Calculated properties

| Formula | Case | Method | Remark | Stable charge with the Fermi level at the VBM of amorphous InGa3Zn2O8 [e] |
|---|---|---|---|---|
| V_O + S near the interface of a-HfO2 on a-InGa3Zn2O8 | within non-crystalline HfO2, 0.2 Å from interface no. 1 | HISS | one site in one model; shallow levels aren't counted; the passivant doesn't stay bonded at the defect; the defect moves or rebonds away from this site; includes a wider rearrangement of the stack; a more oxidized form may be more stable | 6 |